## TiO2 (space group P3221)
GGA-PBE results
elastic constant C33: 99.60 GPa
elastic constant C44: 10.10 GPa
Poisson's ratio (Voigt–Reuss–Hill average): 0.408
longitudinal sound speed in the polycrystalline material: 6.485 km/s
polycrystalline transverse sound velocity: 2.558 km/s
Debye temperature from elastic constants: 317.1 K
experiment: TiO2 (rutile, P42/mnm): Poisson's ratio 0.278 (single crystal, 298 K, Hill average from single-crystal constants, ultrasonic pulse), longitudinal speed of sound 9400 m/s (average value), transverse speed of sound 5.04 km/s (isotropic polycrystalline average), Debye temperature 784.4 K (298 K, from elastic constants, Hill average of single-crystal elastic constants, ultrasonic pulse)